r2SCAN predicts that WSi2 in I4/mmm (C11b structure, uniaxial strain perpendicular to (100), in-plane lattice parameters fixed) (remark: past the first instability in r2SCAN) has a minimum eigenvalue of the acoustic tensor at 18% tensile strain of 24.6 GPa.
PBEsol Born charges gives the cell's unreacted O-H bonds (5, held in place) around the step O-H* + SiH3(NiPr2) → O-SiH3* + HNiPr2 on α-cristobalite SiO2(101) with 4.9 single silanols per nm² (1.6 nm² cell) (remark: not checked against measurements; rough, from few k-points) a sum of the infrared intensities of their stretching vibrations before the step, for light polarized along the surface normal of 34 km/mol.
LAK on r2SCAN geometries predicts that a Ga atom (neighbours O at 1.83, 1.90, 1.95 and 2.05 Å; H at 1.70 Å; nearest metal Zn at 2.90 Å; 1.7 Å from the defect) at interstitial H (charge -1; as H on metal; nearest metals Ga at 1.7 Å, Zn at 1.9 Å, Ga at 2.4 Å, Ga at 2.6 Å and Ga at 3.2 Å) in amorphous InGaZnO4 cooled from the melt at 3 K/ps (remark: such values missed their lab check; a learned potential made the glass; usually not the lowest form at this charge) has a C_Q (e²qQ/h) of ⁷¹Ga of 10.4 MHz and a ηQ of 0.68.
ωB97M-V//ωB97X-D3(BJ) predicts that the gas-phase dissociative ionization e⁻ + MeSH → CH3⁺ + SH + 2 e⁻ (parent molecule: methanethiol) (remark: not checked against measurements) has a thermochemical onset at 0 K of 12.90 eV.
RPBE//r2SCAN+rVV10 gives the reaction C5H14NSi* + H2O → SiMe3(NMe2) + OH* at a full inhibitor layer of (dimethylamino)trimethylsilane (bound by SiMe3(NMe2) → SiC5H14N* + ½ H2; 2.0 per nm²) on pristine Mo(110) (surface cell area 1.54 nm²) (remark: r2SCAN+rVV10 missed its lab check on layers' densities and losses; includes a rearrangement of the surface) a ΔE‡ (from the adsorbed state) of 0.41 eV.
r2SCAN molecular dynamics gives one impact of a neutral 25 eV Ar atom on bare (100) face of Si with tilted dimers in p(2×2) periodicity (normal incidence, impact parameters 1.79 Å to top-layer Si and 0.84 Å to Si at depth 1.4 Å, slab at 0 K, depth measured from the topmost host atom, positive inward) (remark: one trajectory, not a mean) a potential energy change at 1.2 fs of 0.01 eV, a potential energy change at 7.1 fs of 0.12 eV, a potential energy change at 13 fs of 0.59 eV, a potential energy change at 19.1 fs of 1.90 eV, a potential energy change at 25.4 fs of 4.43 eV and a potential energy change at 32.3 fs of 7.49 eV.
PBEsol gives wurtzite AlN with Zr on 6.25% of the cation sites and compensating vacancies on 2.08% of the cation sites (stress-free, one quasi-random Al44Zr3N48 cell) a stiffened longitudinal acoustic velocity along c of 9.84 km s⁻¹.
r2SCAN+rVV10 predicts that the reaction NH2* + BuNH2 → C4H10N* + NH3 (BuNH2 = butylamine) on amorphous Si3N4, surface groups: 4.3 NH2/nm² + 4.3 NH/nm² (surface cell area 1.16 nm²) (remark: this method missed its lab check on barriers; a higher saddle may lie on the way; its edge-sharing tetrahedra may be unusually reactive; one patch of a glass that a learned potential made; the slab has a lower form) has a ΔE‡ (from the adsorbed state) of 1.83 eV and a TS energy relative to separated reactants of 0.91 eV.